Calculated properties

MgZn2-type ScTc₂(11-20) by r²SCAN => work function φ 4.10 eV
monoclinic nickel diphosphide(100), non-spin-polarized by r²SCAN => work function φ 5.02 eV